DFT results

HSE06 predicts that Ag16Mg7SnO32 [I-4] has a calculated band gap of 0.00 eV. r2SCAN+rVV10 gives Bi7WSb24S48 [Cm] a V/N of 24.8 A^3/atom. the RPA on the volume (on r2SCAN's orbitals) gives NiAs-type ScTe a volume in the random-phase approximation of 25.39 A^3/atom. r2SCAN predicts that EuPb [P4/mmm] has a density of 9.58 g cm⁻³, a cohesive energy of the solid of 3.24 eV per atom and a DOS(EF) of 0.44 per eV per atom.